trigonal RbNaZn2As2 in #164 | r2SCAN+D4 | calculated electronic band gap 0.85 eV
tetragonal NaGaSe2 in #122 | HSE06 | calculated electronic band gap 2.81 eV
monoclinic Y3LuGa2B2 in #8 | HSE06 | calculated electronic band gap 0.00 eV
tetragonal Sr2Ag in #140 | PBEsol | calculated electronic band gap 0.00 eV
trigonal Mg3ZnGe2O8 in #164 | HSE06 | calculated electronic band gap 4.79 eV
rhombohedral AgAlS2 (silver aluminum sulfide) in #166 | B1WC | calculated electronic band gap 2.63 eV; vs lab value: AgAlS2 (chalcopyrite, I-42d): band gap = 3.13 eV
orthorhombic Y2HfTi3Ir4 in #21, uniaxial strain ε = +1.6% along [100] | PBEsol | calculated electronic band gap 0.00 eV
trigonal Zn3Pb3Se5Te in #156 | r2SCAN0 | calculated electronic band gap 1.75 eV
tetragonal YPt5Al2 in #139 | HSE06 | calculated electronic band gap 0.00 eV
Ti2CuAl3 in R-3m, +1.5% biaxial strain in the (11-20) plane | r2SCAN+D3(BJ) | calculated electronic band gap 0.00 eV
BaCaNi in P21/m | PBEsol | calculated electronic band gap 0.00 eV
rhombohedral Cd3ZnSeTe3 in #160, (10-10) plane strained biaxially by -2.25% | HSE06 | calculated electronic band gap 1.25 eV
trigonal Pb3SSeTe in #156 | HSE06 | calculated electronic band gap 1.02 eV
hexagonal TiNbCAs in #186 | r2SCAN+SOC | calculated electronic band gap 0.00 eV
orthorhombic ordered AlP0.5As0.5 in #26, ε = +1.5% along [100], all other strain components zero | LDA | calculated electronic band gap 1.55 eV
cubic Rb2ZrI6 in #225 | HSE06 | calculated electronic band gap 2.70 eV
rhombohedral ZnAlPS in #160, (10-10) plane strained biaxially by +2% | HSE06 | calculated electronic band gap 2.82 eV
CaCdC2N4 in R-3m, 2 + 2 superlattice | PBEsol | calculated electronic band gap 2.66 eV
orthorhombic Cu2SiSe3 in #44 | LDA | calculated electronic band gap 0.00 eV
cubic Ba2TiSnO6 in #225 | PBEsol | calculated electronic band gap 3.02 eV
triclinic Sc2BiSb5S12 in #1 | DD-PBE0 | calculated electronic band gap 2.25 eV
ε-Ag3Sn, (001) plane strained biaxially by +1% | HSE06 | calculated electronic band gap 0.00 eV; vs lab value: unstrained Ag3Sn (Pmmn): band gap = 0 eV (a metal, no gap)
tetragonal Rb2ZnGeS4 in #121, same cell size and shape as Rb2ZnGeSe4 | rSCAN | calculated electronic band gap 2.93 eV
triclinic CsSnTe2S in #1 | r2SCAN | calculated electronic band gap 1.21 eV